AlGa3P4 (#215), Rh_Ga center, alloy with ordered site occupancies by DD-RSH-CAM (remark: less sure for a partly filled d or f shell; a lower state may be missing) → transition level above valence band (+1/0) 0.60 eV, transition level below conduction band (+1/0) 1.77 eV, transition level above valence band (0/-1) 1.08 eV, transition level below conduction band (0/-1) 1.30 eV
wurtzite GaN (P63mc), F on N's site next to S on N's site, net spin 0 μB at charge +3 and 1 μB at charge +2, in a metastable form at charge +3 by DD-r2SCAN (remark: one charge is never the lowest (negative U); the pair isn't bound at some charges; from an extrapolated curve; such values missed their lab check) → relaxation energy (charge +2, from the geometry of charge +3) 1.36 eV
OH* → H* + O* on tetragonal WSi2(112), Si termination, O precoverage 14.5 nm⁻², simulation cell of 1.24 nm² in the surface plane by r2SCAN+rVV10//rev-vdW-DF2 (remark: the same calculation in rev-vdW-DF2 missed its lab check on clean surfaces' barriers; the surface itself rearranges; the layer rearranges into a lower form than its reference; the layer rearranges into a higher form than its reference, and a lower one may exist; the layer has a lower arrangement that the search missed; may include a further rebuilding of the surface) → reverse activation barrier from the separately adsorbed products 2.27 eV
bare Pt(111), surface Pt atom (bonded to 9 Pt, and to Cl and Hf of the adsorbate; 0.1 Å above the adsorbate-free surface's top heavy atom) beside intact adsorbed HfCl4, coverage 0.94 per nm² by r2SCAN+rVV10 → shortest bond length Pt-Pt 2.75 Å, longest bond length Pt-Pt 2.93 Å, bond length Pt-Cl (to the adsorbate) 2.55 Å, bond length Pt-Hf (to the adsorbate) 2.95 Å
the reaction RuF5* → RuF4* + F* on Ru(0001) precovered with 4.9 C2H5 per nm², 1.02 nm² cell by RPBE//rev-vdW-DF2 (remark: the layer has a lower arrangement that the search missed; the search may have missed a lower arrangement of the layer; further bonds break past the saddle) → energy of the transition state less that on the clean surface, both relative to the gas 0.64 eV
activated complex through which Ti(CH3)2Cl2 and Al(CH3)3 exchange ligands in the gas phase to form Ti(CH3)3Cl and Al(CH3)2Cl, step 1 of 2 on the singlet surface by ωB97X-D3(BJ) → magnitude of the imaginary frequency 57 cm-1, total Hirshfeld charge on the first reactant's atoms 0.20 e
amorphous gallium-zinc oxide (2:1 Ga:Zn), H atom (of a hydroxyl; nearest O at 0.973 and 2.47 Å; its O has Ga at 1.93 Å (which has 4 O), Ga at 1.95 Å (4 O)) at an O vacancy with two H 3.4 and 5.8 Å away (charge +2; as one H on metal and a hydroxyl; the missing O was bonded to 2 Ga and 1 Zn; the metals nearest to the vacant site are Ga at 1.7 Å, Ga at 2.0 Å, Zn at 2.2 Å, Ga at 3.3 Å and Zn at 3.4 Å) by LAK on r2SCAN geometries (remark: such values missed their lab check, which had only other elements; a learned potential made the glass; includes a lasting rearrangement of the glass) → quadrupole coupling C_Q of ²H 0.281 MHz, field-gradient asymmetry η 0.09
silicon, O_i-S_Si, spin state with total moment 0 μB for defect charge +2 and 1 μB for defect charge +1 by hybrid DFT (HSE06) (remark: such values missed their lab check) → relaxation energy (charge +2, from the geometry of charge +1) 0.24 eV, Huang Rhys factor (charge +2, from the geometry of charge +1) 10, effective phonon energy (charge +2, along the +2/+1 configuration coordinate) 23 meV, relaxation energy (charge +1, from the geometry of charge +2) 0.14 eV, Huang Rhys factor (charge +1, from the geometry of charge +2) 7.2, effective phonon energy (charge +1, along the +2/+1 configuration coordinate) 19 meV
Mo(PhMe)2 adsorbed on Mo(110) precovered with 9.1 CO per nm², simulation cell of 1.75 nm² in the surface plane by optB88-vdW//rev-vdW-DF2 (remark: the same calculation in rev-vdW-DF2 missed its lab check on clean surfaces) → adsorption energy (negative if bound) -1.94 eV, change in adsorption energy from the clean surface (positive if weaker) 0.00 eV
amorphous indium-zinc oxide (1:5 In:Zn), Zn atom (with a share of the trapped electrons; neighbours O at 1.97, 1.98 and 2.09 Å; nearest metal Zn at 2.59 Å; 1.48 Å from the defect) at an O vacancy with one H 2.3 Å away (charge -1; as H on metal; the missing O was bonded to 1 In and 4 Zn; the metals nearest to the vacant site are Zn at 1.5 Å, Zn at 1.7 Å, Zn at 2.0 Å, Zn at 2.4 Å and In at 2.4 Å) by DFT (r2SCAN) (remark: such values missed their lab check; a learned potential made the glass; it may ionize in a larger cell; metals trap two of the electrons, and in HSE06 such forms are almost never as stable as charge +1) → quadrupole coupling C_Q of ⁶⁷Zn 14.4 MHz, field-gradient asymmetry η 0.29
gas-phase protolysis Al(CH3CH(CH3)O)(CH3)2 + HBr → Al(CH3)2Br + CH3CH(CH3)OH by r2SCAN-D4//ωB97X-D3(BJ) → reaction enthalpy at 298 K -26.1 kJ/mol
gaseous Rh(OH)2Cl by ωB97M-V//ωB97X-D3(BJ) → ground-state spin multiplicity 1